Simulation summary

According to HSE06, the Zr2Rh2Au(100) surface (space group P4/mbm) (t_film = 7.3 Å) (remark: doubtful: the cells may differ in a second way, such as a distortion that only some of them made, so their differences needn't come from the stated change) has a WF of 3.83 eV.
At the BEEF-vdW level, the (0001) surface of Ta2Co3Au2 (space group R-3m) (19.9 Å film) (remark: doubtful: the cells may be in different spin or electronic states, so their differences needn't come from the stated change) shows a WF of 5.19 eV.
At the HSE12s level, the MnCo2Al3(110) surface (space group P4/mmm) (t_film = 4.0 Å) (remark: doubtful) shows a WF of 4.30 eV.
At the r²SCAN+rVV10 level, the MgScNi(10-10) surface (space group P-62m) (t_film = 12.1 Å) shows a WF of 3.49 eV.
According to PBEsol, the (001) surface of Ba2InO4 (space group I4/mmm) (6.6 Å film) has a WF of 4.04 eV.
At the r²SCAN level, the Pt4Cu(10-11) surface (space group R-3m) (t_film = 9.4 Å) shows a WF of 5.42 eV.
At the LDA level, the NbIrCuAl(110) surface (space group F-43m) (t_film = 4.3 Å) shows a WF of 4.43 eV.
According to PBEsol, a slab model of the (101) surface of Nb2Pt (~12 Å thick, outermost Nb replaced by Ta) has a WF of 4.56 eV.
At the PBEsol level, the Zr2S(11-20) surface (space group P-3m1) (t_film = 14.1 Å) shows a WF of 3.40 eV.
At the PBEsol level, a slab model of the (010) surface of Ba3Au4 (~12 Å thick, outermost Au replaced by Ag) shows a WF of 2.76 eV.
At the PBEsol level, the TiTa2Ge2(100) surface (space group P4/mbm) (t_film = 6.7 Å) shows a WF of 4.38 eV.
At the r²SCAN level, the VTiSi4(110) surface (space group F222) (t_film = 4.0 Å) shows a WF of 3.92 eV.
At the r²SCAN level, the (110) surface of La5CS4 (space group I4/m) (6.4 Å film) shows a WF of 2.34 eV.
According to PBEsol, the LaMn2SiN(100) surface (space group Cmcm) (t_film = 5.7 Å) (remark: not the ground state) has a WF of 3.67 eV.
At the optB88-vdW level, the W6Ag(10-10) surface (space group R-3) (t_film = 10.3 Å) shows a WF of 4.85 eV.
According to AM05, the Ag4Cu(001) surface (space group P4/nmm) (t_film = 19.1 Å) has a WF of 4.09 eV.